At the MACE-MPA-0 (machine-learned potential) level, monoclinic Cr₃Se₄ (-2% [010] uniaxial strain) shows an energy relative to the unstrained cell of 2.349 meV/atom and a uniaxial stress, positive in tension of -1.873 GPa.
At the revPBE level, PbGeCO (R3m) shows a calculated band gap of 0.0 eV.
According to PBEsol, CsCl-type ruthenium aluminide (+2.4% strain along [110], no Poisson relaxation) has a lowest optical phonon at the zone centre (negative if imaginary) of 291.4 cm⁻¹.
At the LDA level, ordered Nb₀.₅Ta₀.₅W (P2/m) shows a density of states within about 0.2 eV of the Fermi level of 0.688 states/eV per atom and a mean Fermi velocity of 5.822 10⁵ m/s.
According to rev-vdW-DF2, WNbMo2 (Imm2) has a density of states within about 0.2 eV of the Fermi level of 0.476 states/eV per atom and a mean Fermi velocity of 7.596 10⁵ m/s.
According to MACE-MPA-0 (machine-learned potential), Bi₂LuN₃ (Immm) (remark: without LO-TO splitting) has a top optical phonon of 416 cm-1.
According to Stillinger-Weber (force field), a nanosheet of ordered W₀.₇₅Mo₀.₂₅S₂ (+2% in-plane uniaxial strain perpendicular to the shortest lattice vector) has an energy relative to the unstrained cell of 4.007 meV/atom and a uniaxial stress, positive in tension of 2.255 N/m.
At the PBEsol level, HgPbSeTe (R3m) shows a density of states within about 0.2 eV of the Fermi level of 0.287 states/eV per atom and a mean Fermi velocity of 6.182 10⁵ m/s.
According to PBEsol, ordered Sc₀.₅Al₀.₅N (R-3m) (R-3m chemical order, 12% hetero-pairs) has an energy relative to the R-3m order with 25% unlike pairs of 1.198 meV/atom.
At the PET-MAD-S 1.6 (machine-learned potential) level, Si3C2Ge (I-4m2) shows a bulk modulus of 163 GPa.
At the MACE-MPA-0 (machine-learned potential) level, Fe2Co3Ni (P3m1) shows a shear modulus (Hill average) of 54.12 GPa, a Young's modulus (Hill average) of 145.8 GPa, an elastic constant C11 of 275.4 GPa, an elastic constant C12 of 107.0 GPa, an elastic constant C13 of 83.86 GPa and an elastic constant C33 of 327.5 GPa.
At the SevenNet-l3i5 (machine-learned potential) level, AlSn₂ (I4/mmm) (-3% [110] uniaxial strain) shows a volume of 24 Å³/atom.